harmonic transition-state theory on optB88-vdW//rev-vdW-DF2 predicts that CHCHCHCC(a) → CCHCHCC(a) + H(a) on the Mo(111) facet (remark: the same calculation in rev-vdW-DF2 missed its lab check on barriers) has a log10 of the forward rate constant in s⁻¹ (200 °C) of 6.8, a log10 of the forward rate constant in s⁻¹ (300 °C) of 8.0, a log10 of the forward rate constant in s⁻¹ (400 °C) of 8.8 and a log10 of the backward rate constant in s⁻¹ (300 °C, per site at unit coverages) of 7.0.
harmonic transition-state theory on rev-vdW-DF2 gives the dissociation of adsorbed SiH<sub>3</sub>SiH into adsorbed SiH<sub>3</sub> and adsorbed SiH on the Ru/Si-terminated (110) surface of CsCl-type RuSi (remark: this method missed its lab check on barriers; a bond is so stretched that an adsorbate may be little more than its pieces) a log10 of the forward rate constant in s⁻¹ (200 °C) of 6.0, a log10 of the forward rate constant in s⁻¹ (300 °C) of 7.2 and a log10 of the forward rate constant in s⁻¹ (400 °C) of 8.1.